| Formula | Symmetry | Functional | Volume [Å³/atom] |
|---|---|---|---|
| orthorhombic NiPtAgCuAl₄ | Pmm2, orthorhombic | PET-OMat-S (machine-learned potential) | 14.5 |